First-principles data

Calculations on rock-salt mercury telluride with PBEsol yield a N(E) within ~0.4 eV of E_F of 0.522 states/eV per atom.

With HSE06, we obtain for the (110) facet of MgIrRhAl (F-43m) (d_slab = 6.4 Å) a work function of 4.46 eV.

Calculations on the (100) facet of BaCaCdSb2 (Cmc2_1) (d_slab = 7.1 Å) with HSE06 yield an ionisation energy of 3.95 eV.

With LDA, we obtain for Mo4Al3 (I4/mmm) a N(E) within ~0.4 eV of E_F of 0.549 states/eV per atom.

With rMS-RPBEl, we obtain for a (001)-oriented film of indium monoselenide (InSe) (thickness ~9 Å, Ga replacing the outermost In atoms) a N(E) within ~0.2 eV of E_F of 0.388 states/eV per atom.

With r2SCAN, we obtain for the (100) facet of SrRuP (P4/nmm) (d_slab = 8.0 Å) a surface formation energy of 1.21 J m⁻².

Calculations on the (110) facet of Ir2AuZn3 (P4/mmm) (d_slab = 6.5 Å) with PBEsol yield a N(E) within ~0.2 eV of E_F of 0.662 states/eV per atom.

With HSE06, we obtain for the (110) surface of MnFeAl2 (Fm-3m) (4.1 Å film) a magnetic moment per atom of 1.57 μB per atom.

Calculations on Br substituting for Te (site 2 of 2) in RhPd3Te6 (R3) (1 in 18) with r2SCAN yield a substitution energy E_sub of -0.19 eV.

With r2SCAN+rVV10, we obtain for a Zn-on-In substitution (ZnIn) (next to 1 In and 3 S) in In2Ga2SSe3 (P3m1) (site fraction 1/8) (remark: doubtful) a net μ_spin per cell of 0.471 μ_B and a highest spin magnetic moment among all atomic sites of 0.029 μ_B.

With HISS+SOC, we obtain for the (11-20) facet of SrBeSbH (P3m1) (d_slab = 16.8 Å) a calculated VBM–CBM gap of 1.74 eV.

Calculations on the (100) facet of Ni5In (Cmmm) (d_slab = 5.5 Å) with AM05 yield a work function of 4.49 eV.

With PBEsol, we obtain for the (11-20) surface of TlMnSbI6 (P312) (15.0 Å film) an ionisation energy of 5.69 eV.

Calculations on a Ta-on-Ti substitution (Ta_Ti) in TiV5Pd2 (P-4m2) (site fraction 1/4) with r2SCAN+SOC yield a substitution energy E_sub of 0.47 eV.

With r2SCAN, we obtain for a neutral vanadium-on-Ni antisite defect (next to 2 Ni, 4 V and 6 Zr) in ZrVNi (Amm2) (36-atom supercell) an average outward displacement of the defect's nearest neighbors of 0.014 angstrom and a maximum host-atom displacement of 0.126 angstrom.

With optB88-vdW, we obtain for an In-on-Zn substitution (InZn) (next to 4 Hf, 4 Y and 3 Zn) in Y2Hf3Zn2 (R3m) (site fraction 1/8) (remark: doubtful: it includes the strain energy of another functional's geometry) a substitution energy E_sub of 0.19 eV.

Calculations on a neutral native Ga interstitial (Ga_i) in Mg2PdGa8 (P4/mmm) (33-atom cell, μ_i = μ_i(pure element)) with HSE06 (remark: doubtful: it includes the strain energy of another functional's geometry) yield a formation energy of 1.11 eV.

Calculations on the (010) surface of Bi3SbTe2 (C2/c) (7.0 Å film) with HSE06 (remark: doubtful: it includes the strain energy of another functional's geometry) yield a surface formation energy of 0.31 J m⁻².

Calculations on Cs3RbAu4O4 (Imm2) with HSE06 yield a polycrystalline shear modulus in the Voigt-Reuss-Hill approximation of 9.76 GPa, a Young's modulus (Voigt–Reuss–Hill average) of 25.87 GPa, an energy of mixing ΔE_mix (reference states: RbAuO and CsAuO, both in space group I4/mmm) of 4.173 meV atom⁻¹, a ν_VRH of 0.325, a longitudinal wave velocity of the polycrystalline aggregate of 2.343 km/s and a S-wave velocity of the polycrystalline material of 1.192 km/s.

With MS0, we obtain for the (110) facet of Mg3IrAu2 (P4/mmm) (d_slab = 6.6 Å) (remark: doubtful) a N(E) within ~0.2 eV of E_F of 0.396 states/eV per atom.

With r2SCAN, we obtain for a (001)-oriented film of LaSn (thickness ~13 Å, Eu replacing the outermost La atoms) a N(E) within ~0.2 eV of E_F of 0.798 states/eV per atom, an electron spin polarization in an energy window around E_F of -2.17 % and a highest spin magnetic moment among all atomic sites of 7.011 μ_B.

With r2SCAN, we obtain for Mg2CdZnSe4 (I-42m) a hole effective mass (harmonic mean over directions) of 0.408 m0.

Calculations on a (010)-oriented film of TiRh2 (thickness ~12 Å, Ta replacing the outermost Ti atoms) with PBEsol yield a N(E) within ~0.2 eV of E_F of 0.568 states/eV per atom.

Calculations on the (100) facet of Ba2CaB2S6 (C2/m) (d_slab = 5.0 Å) with r2SCAN yield a surface formation energy of 0.55 J m⁻².